SG4 predicts that a (100) film of Ti2WB2 (about 9 Å thick (on the ordered crystal's own axes), with Hf for the outermost Ti) has a D(E) averaged from about 0.2 eV below to about 0.2 eV above E$_F$ of 0.588 states/eV per atom.
DFT-PBEsol predicts that the (110) surface of BiPd$_2$ (#36) (10.1 Å thick layer) has a D(E) averaged from about 0.2 eV below to about 0.2 eV above E$_F$ of 0.535 states/eV per atom.
MS-PBEl gives the (110) surface of Mg3Ir2Ag (P4/mmm) (9.0 Å film) a D(E) averaged from about 0.2 eV below to about 0.2 eV above E$_F$ of 0.498 states/eV per atom.
DFT-PBEsol predicts that a (101) surface slab of Al$_5$Co$_4$Ru (approximately 11 Å thick, {510} in cubic notation, with germanium replacing the outermost aluminum) has a D(E) averaged from about 0.2 eV below to about 0.2 eV above E$_F$ of 0.655 states/eV per atom, a spin polarization ratio near the Fermi energy of -22.31 % and a largest local magnetic moment (spin contribution) of 1.419 μB.
DFT-PBEsol gives the (100) surface of Ir$_2$Fe (#12) (9.3 Å thick layer) (remark: not the ground state) a D(E) averaged from about 0.2 eV below to about 0.2 eV above E$_F$ of 1.276 states/eV per atom, a spin polarization ratio near the Fermi energy of 1.14 % and a largest local magnetic moment (spin contribution) of 2.277 μB.
vdW-DF3-opt2 predicts that the (11$\bar{2}$0) surface of Sc$_2$BaS$_3$ (#164) (5.7 Å thick layer) has a D(E) averaged from about 0.2 eV below to about 0.2 eV above E$_F$ of 0.532 states/eV per atom.
WC gives Co$_2$YLa (#38) a D(E) averaged from about 0.2 eV below to about 0.2 eV above E$_F$ of 1.052 states/eV per atom and an average Fermi velocity of 1.695 10⁵ m/s.
r2SCAN+SOC gives the (110) surface of BiFr$_3$ (#225) (9.9 Å thick layer) (remark: doubtful) a D(E) averaged from about 0.2 eV below to about 0.2 eV above E$_F$ of 0.588 states/eV per atom.
DFT-PBEsol gives the (001) surface of AlMo$_4$S$_8$ (#119) (14.5 Å thick layer) a D(E) averaged from about 0.2 eV below to about 0.2 eV above E$_F$ of 0.570 states/eV per atom, a spin polarization ratio near the Fermi energy of -0.88 % and a largest local magnetic moment (spin contribution) of 0.022 μB.
DFT-PBEsol predicts that the (110) surface of Ir$_2$TaZr (#123) (8.4 Å thick layer) has a D(E) averaged from about 0.2 eV below to about 0.2 eV above E$_F$ of 0.973 states/eV per atom.
DFT-PBEsol predicts that the (101) surface of CuIrRu (#129) (10.4 Å thick layer) has a D(E) averaged from about 0.2 eV below to about 0.2 eV above E$_F$ of 0.992 states/eV per atom.
hybrid DFT (HSE06) predicts that the (100) surface of Al$_2$Pt$_5$Y (#139) (10.2 Å thick layer) has a D(E) averaged from about 0.2 eV below to about 0.2 eV above E$_F$ of 0.315 states/eV per atom.
r2SCAN+D3(BJ) predicts that a free-standing 2D crystal of Hf$_3$S$_4$Te$_2$ (#12) (2-layer-thick film) has a D(E) averaged from about 0.2 eV below to about 0.2 eV above E$_F$ of 0.097 states/eV per atom.
DFT-PBEsol gives PtAuAg2 (R-3m) a D(E) averaged from about 0.2 eV below to about 0.2 eV above E$_F$ of 0.339 states/eV per atom, an average Fermi velocity of 9.552 10⁵ m/s, a shear modulus (VRH average) of 47.06 GPa, a modulus of elasticity (Hill average) of 129.3 GPa, an elastic tensor component C$_{11}$ of 277.1 GPa and an elastic tensor component C$_{12}$ of 142.0 GPa.
DFT (r2SCAN) predicts that the (110) surface of AlFeRuTi (#216) (6.3 Å thick layer) (remark: doubtful) has a D(E) averaged from about 0.2 eV below to about 0.2 eV above E$_F$ of 0.820 states/eV per atom, a spin polarization ratio near the Fermi energy of -10.12 % and a largest local magnetic moment (spin contribution) of 2.751 μB.
hybrid DFT (HSE06) gives the (010) surface of Ga$_2$In$_2$La$_3$ (#12) (6.2 Å thick layer) a D(E) averaged from about 0.2 eV below to about 0.2 eV above E$_F$ of 0.601 states/eV per atom.
DFT-PBEsol predicts that the (100) surface of Ru$_2$YCP (#63) (3.7 Å thick layer) has a D(E) averaged from about 0.2 eV below to about 0.2 eV above E$_F$ of 0.524 states/eV per atom.
DFT-PBEsol predicts that a (0001) surface slab of Nb$_2$Ta$_2$Hf (film thickness ~10 Å, plane indexed on the ordered lattice, Ti replacing the outermost Ta atoms) has a D(E) averaged from about 0.2 eV below to about 0.2 eV above E$_F$ of 1.706 states/eV per atom, a spin polarization ratio near the Fermi energy of 4.73 % and a largest local magnetic moment (spin contribution) of 0.565 μB.
DFT-PBEsol gives NbRb$_2$F$_2$Br$_4$ (#12) (remark: doubtful: a missing or small moment may come from starting with too little spin, or none) a D(E) averaged from about 0.2 eV below to about 0.2 eV above E$_F$ of 0.479 states/eV per atom.
DFT (r2SCAN) gives the (10$\bar{1}$1) surface of Ag$_8$LaTe$_6$ (#148) (12.6 Å thick layer) a D(E) averaged from about 0.2 eV below to about 0.2 eV above E$_F$ of 0.371 states/eV per atom.
DFT (r2SCAN) gives the (110) surface of Co2NiAg (P4mm) (5.5 Å film) a D(E) averaged from about 0.2 eV below to about 0.2 eV above E$_F$ of 0.923 states/eV per atom, a spin polarization ratio near the Fermi energy of -65.31 % and a largest local magnetic moment (spin contribution) of 2.030 μB.
DFT-PBEsol predicts that the (001) surface of ZnIr$_6$Ti$_5$ (#71) (6.2 Å thick layer) has a D(E) averaged from about 0.2 eV below to about 0.2 eV above E$_F$ of 0.960 states/eV per atom.
hybrid DFT (HSE06) gives Hg$_2$Ca (#191) a D(E) averaged from about 0.2 eV below to about 0.2 eV above E$_F$ of 0.387 states/eV per atom and an average Fermi velocity of 7.246 10⁵ m/s.
hybrid DFT (HSE06) predicts that the (100) surface of Ta$_2$Si (#62) (13.4 Å thick layer) has a D(E) averaged from about 0.2 eV below to about 0.2 eV above E$_F$ of 0.401 states/eV per atom.